Calculated properties

bare amorphous HfO2, HfCl4 adsorbed on a full inhibitor layer of aniline (bound by aniline → C6H6N* + H*; 1.7 per nm²), 1.19 nm² cell | transition-state theory on rev-vdW-DF2//r2SCAN+rVV10 (remark: not checked against measurements; one patch of a glass that a learned potential made; with estimated vibrations) | Arrhenius activation energy of molecular desorption at 250 °C: 1.77 eV | common logarithm of k_des in s⁻¹ for the molecularly adsorbed species leaving intact at 150 °C: -4.0 | common logarithm of k_des in s⁻¹ for the molecularly adsorbed species leaving intact at 250 °C: 0.1 | common logarithm of k_des in s⁻¹ for the molecularly adsorbed species leaving intact at 350 °C: 2.8
SiOCH model surface of methylated a-SiO2 (2.8 Si-CH3/nm², 1.4 OH/nm²), H2 adsorbed on a full inhibitor layer of butyltrihydroxysilane (bound by Si(nBu)(OH)3 → SiC4H11O3* + H*; 2.8 per nm²), 1.45 nm² cell | transition-state theory on HSE06-D3(BJ)//r2SCAN+rVV10 (remark: r2SCAN+rVV10 missed its lab check on layers' densities and losses; one patch of a glass that a learned potential made; the slab may have a lower form) | Arrhenius activation energy of molecular desorption at 250 °C: 0.02 eV | common logarithm of k_des in s⁻¹ for the molecularly adsorbed species leaving intact at 150 °C: 12.2 | common logarithm of k_des in s⁻¹ for the molecularly adsorbed species leaving intact at 250 °C: 12.2 | common logarithm of k_des in s⁻¹ for the molecularly adsorbed species leaving intact at 350 °C: 12.2 | common logarithm of k_des in s⁻¹ for the molecularly adsorbed species leaving intact at 450 °C: 12.2